DFT results

Formula & Symmetry & System & Method & Remark & Result \\
\hline
SiO2 (amorphous, dried, strained exposed Si, 1.4 free OH/nm²) & - & reaction Mo(CO)6 → MoC6O6* (in which the surface's Si-O bond parts), in-plane cell area 1.45 nm², pressure of the gas 10 Pa & transition-state theory on optB88-vdW//r²SCAN+rVV10 & r2SCAN+rVV10 missed its lab check on sticking probabilities; one patch of a glass that a learned potential made; the product can fall back, so it assumes a further step that takes 1 s; the slab has a lower form; with estimated vibrations & log10 of the net rate per site in s⁻¹, ignoring competing reactions (150 °C) -10.4; log10 of the net rate per site in s⁻¹, ignoring competing reactions (250 °C) -10.9; log10 of the net rate per site in s⁻¹, ignoring competing reactions (350 °C) -11.2; log10 of the net rate per site in s⁻¹, ignoring competing reactions (450 °C) -11.4 \\
a-C:H with 36 at.% H (modeled as C96H54) & - & one Ne atom, energetically preferred site in one glass model, centered 2.71 Å from the nearest atom of the unperturbed network, closest approach Ne–H at 2.72 Å & PBE0-D3(BJ) on r²SCAN+rVV10 geometries & not checked against measurements; the glass is a bond-switching model & solution energy (from the free gas, negative if bound) -0.09 eV \\
the gas-phase dissociation TeCl(NMe2)⁺ → TeCl + NMe2⁺ & - & - & ωB97M-V//ωB97X-D3(BJ) & not checked against measurements; a ground state's spin is unsure; the ion is taken intact, though it has a lower isomer & dissociation energy at 0 K 2.86 eV \\
single Au atom on freestanding monolayer 1H-MoTe2 with an O_Te substitutional defect in the upper face & - & - & rev-vdW-DF2 on r²SCAN+rVV10 geometries & the same calculation in r2SCAN+rVV10 missed its lab check & energy relative to the free atom (at the transition state for passing through) 0.47 eV; energy relative to an adatom on the pristine sheet (at the transition state for passing through) 1.73 eV \\
breakdown of Al(C2H5)3 already adsorbed on Al/Ir-terminated IrAl(110) into Al(C2H5)2* and C2H5* & - & - & harmonic transition-state theory on r²SCAN+rVV10//rev-vdW-DF2 & the same calculation in rev-vdW-DF2 missed its lab check on barriers; it probably has a faster way to split; no saddle, as the path falls straight to the products & log10 of the backward rate constant in s⁻¹ (300 °C, per site at unit coverages) 7.3; log10 of the reaction probability per collision from the gas (300 °C) 0.0 \\
WBr5/W(110) adsorption system & - & - & detailed balance with unit sticking on RPBE//rev-vdW-DF2 & the same calculation in rev-vdW-DF2 missed its lab check on binding energies; some starts fell apart, so it may be short-lived & log10 of the desorption rate constant in s⁻¹ (200 °C) -22.5; log10 of the desorption rate constant in s⁻¹ (300 °C) -15.5; log10 of the desorption rate constant in s⁻¹ (400 °C) -10.6 \\
bare Cu(111) slab & - & reaction CoCp2 → C10H9Co* + H* (by C-H scission; CoCp2 = bis(cyclopentadienyl)cobalt) at a full inhibitor layer of butanethiol (bound by BuSH → C4H9S* + ½ H2; 6.1 per nm²), in-plane cell area 1.48 nm², pressure of the gas 10 Pa & transition-state theory on r²SCAN+rVV10 & not checked against measurements; a structure isn't fully relaxed; a surface atom is drawn up, over an unknown barrier; from a constrained structure, not a true saddle; includes a rearrangement of the surface; the inhibitors move aside, over an unknown barrier; with estimated vibrations & log10 of the prefactor of the reaction from the adsorbed state in s⁻¹ (250 °C) 11.2; log10 of the rate constant of the reaction from the adsorbed state in s⁻¹ (250 °C) -30.4 \\
isolated neutral Co–Zr diatomic system & - & lowest-lying state found, unrestricted orbitals & scalar-relativistic r²SCAN & spin-contaminated, so the true ground state's may differ & net number of unpaired spins (1.1 Å apart) 1; net number of unpaired spins (1.2 Å apart) 1; net number of unpaired spins (1.3 Å apart) 1 \\
PdAl & P213 & (2 1 0)-oriented surface, outer planes as cut: AlPd/AlPd/Pd/Al at depths of 0.0/1.5/1.7/1.8 Å & rev-vdW-DF2 & not checked against measurements & surface energy 2.06 J/m² \\
the reaction Ti(NH)Br3* → Ti(HBr)NBr2* on N/Ti-terminated TiN(100) & - & - & harmonic transition-state theory on RPBE//rev-vdW-DF2 & a bond is so stretched that an adsorbate may be little more than its pieces & log10 of the backward rate constant in s⁻¹ (300 °C) 13.1 \\
clean (110) surface of RuAl & - & surface Ru atom (bonded to 6 Al and 4 Ru, and to S of the adsorbate; 0.2 Å above the adsorbate-free surface's top heavy atom) beside reacted SF6 (split into F3S (on Ru), 2 × F (on Al and Ru) and F (on Al)), surface coverage 1.00 nm⁻² & r²SCAN ΔSCF on r²SCAN+rVV10 geometries & its lab check passed, but had no case like this; its calibration, in a metal, may not carry over; other products may be lower & core-level Ru 3d5/2 binding energy (from the Fermi level, calibrated to one measured line) 279.52 eV \\
bare CoSi2(111), ending in a Si-Co-Si trilayer & - & Zr atom (in Cl3Zr; bonded to 3 Cl, and to 4 Si and 3 Co of the surface) of reacted ZrCl4 (split into Cl3Zr (on Co and Si) and Cl (on Co and Si)), coverage 0.91 per nm² & r²SCAN ΔSCF on r²SCAN+rVV10 geometries & not checked against measurements; other products may be lower; less sure for a transition metal in a compound & core-level Zr 3d5/2 binding-energy shift (relative to Zr bonded to 4 Cl in gaseous ZrCl4, after adding the adsorbate-free surface's work function) -3.82 eV; initial-state part of the Zr 3d5/2 shift (relative to Zr bonded to 4 Cl in gaseous ZrCl4, after adding the adsorbate-free surface's work function) -0.51 eV; final-state (screening) part of the Zr 3d5/2 shift (relative to Zr bonded to 4 Cl in gaseous ZrCl4, after adding the adsorbate-free surface's work function) -3.31 eV \\
GaAs & - & Li_Ga defect, 1×10²⁰ cm⁻³ of defects in the -2 charge state, neglecting phonon-carrier scattering & r²SCAN + T-matrix and Boltzmann transport & this method missed its lab check on dopants that give free carriers; the defect's scattering is probably a little low; the change in the bonds probably reaches beyond the atoms calculated & lattice thermal conductivity at 300 K (free paths limited by boundaries to 20 nm) 5.48 W/(m K); lattice thermal conductivity at 300 K (free paths limited by boundaries to 100 nm) 10.2 W/(m K); lattice thermal conductivity at 300 K (free paths limited by boundaries to 1000 nm) 16.9 W/(m K) \\
H atom transfer from adsorbed PH2 to the Al-terminated θ-CuAl2(001) surface, leaving PH* & - & - & optB88-vdW//rev-vdW-DF2 & not checked against measurements & reaction energy (each species adsorbed separately) -0.48 eV \\
freestanding ZrO2 membrane with (111) faces and 5 cation layers, derived from the polar oIII polymorph (Pca2_1) & - & polar along c, 1×2 lateral cell, O²⁻ excess on the positive face and equal deficit on the negative face, each 1 per 92 Å² & r²SCAN+rVV10 & not checked against measurements & surface stress along the cell's 7.17 Å edge (positive if tensile) 3.94 N/m; surface stress perpendicular to the cell's 7.17 Å edge (positive if tensile) 2.71 N/m; magnitude of the shear surface stress along the cell's 7.17 Å edge 0.10 N/m \\
Mo & Im-3m & freestanding (100) thin film (t = 0.16 nm), 1 ML, T = 300 K, I ∥ [011] & RPBE on rescaled r²SCAN geometries & not checked against measurements; the relaxation wasn't fully converged & ballistic conductance per width (Fermi level shifted by -0.2 eV) 4.82 G₀/nm; ballistic conductance per width (Fermi level shifted by -0.1 eV) 4.22 G₀/nm; ballistic conductance per width (Fermi level shifted by +0.1 eV) 3.64 G₀/nm; ballistic conductance per width (Fermi level shifted by +0.2 eV) 4.16 G₀/nm \\
O interstitial in low-density amorphous InGaZnO4 (5.24 g/cm³) & - & peroxo site (q = 0 geometry), O(1)–In 2.18/2.21 Å, O(2)–Ga 1.96 Å, O(2)–In 2.22 Å & HSE & a learned potential made the glass; not checked against measurements, and a related check on crystals missed; a single hole may be bound too weakly; one site in one model; a lower form of another sort isn't counted & transition level below conduction band (0/-1) 0.84 eV; transition level below conduction band (-1/-2) 1.84 eV; transition level above valence band (0/-1) 1.71 eV; transition level above valence band (-1/-2) 0.71 eV \\
CO2 on OH/H-terminated Si(100)-(2×1), one of each per dimer, with the OH groups all on one side of the dimer row & - & 0.85 intact molecules per nm² & ωB97M-V//r²SCAN+rVV10 & not checked against measurements; at best metastable, as a reacted form is lower in r2SCAN+rVV10 & adsorption energy (negative if bound) -0.31 eV \\
polar o-HfO2 (101) (bulk Pmn2_1, free-standing slab, 6 cation layers) & - & indexed on a 3.4 × 5.1 × 3.8 Å cell, 1×2 cell, with 1 × (O²⁻ added on the positive face and O²⁻ taken off on the negative face) per 52 Å² cell & r²SCAN+rVV10 & not checked against measurements; it may have no barrier to the lower form; only metastable; the k-mesh can miss a band edge & electron affinity (from the bulk band edge, polarization's positive face) 4.28 eV; electron affinity (from the bulk band edge, polarization's negative face) 3.72 eV \\
gas-phase TaI5···Al(C2H5)3 adduct formed prior to ligand exchange to Ta(C2H5)I4 and Al(C2H5)2I & - & 2S+1 = 1 & PW6B95-D3(BJ)//ωB97X-D3(BJ) & not checked against measurements & enthalpy at 298 K relative to the separated reactants -55.0 kJ/mol \\
cubic Y2O3 & - & K_Y defect, substitutional site 8a, coordination number 6 with O ligands, mean bond length at the site 2.28 Å & HSE & - & distance from the K atom to its nearest neighbour, O (charge +1) 2.42 Å; displacement of the K atom from the lattice site (charge +1) 0.78 Å; distance from the K atom to its nearest neighbour, O (charge -1) 2.56 Å; displacement of the K atom from the lattice site (charge -1) 0.03 Å; distance from the K atom to its nearest neighbour, O (charge -2) 2.58 Å; displacement of the K atom from the lattice site (charge -2) 0.00 Å \\
decomposition of adsorbed Rh(CH2CHCH2)3 to adsorbed Rh(CH2CHCH2)2 and adsorbed CH2CHCH2 on Rh(111) with 5.1 preadsorbed O atoms per nm² & - & slab cell with a surface area of 1.57 nm² & rev-vdW-DF2 & this method missed its lab check on clean surfaces' barriers; any barrier to entering the layer is left out; only an estimate, as no saddle converged & energy of the transition state relative to the gas-phase reactant -0.79 eV \\
β-Si3N4 & - & V_Si defect, charge -1, spin 1/2, about C1 symmetry, nucleus: N with 3 Si at 1.73 to 1.75 Å, 2.85 Å from the atom with the most spin & HSE & - & principal ¹⁴N hyperfine value (smallest in size) 1.48 MHz; principal ¹⁴N hyperfine value (middle in size) 1.56 MHz; principal ¹⁴N hyperfine value (largest in size) 5.32 MHz; core-polarization part of the isotropic ¹⁴N hyperfine coupling -1.09 MHz \\
diffusion of the Ni self-interstitial along the (110) twin boundary in MnP-type NiSi & - & - & GGA-PBEsol & not checked against measurements & migration barrier (along [001]) 1.27 eV \\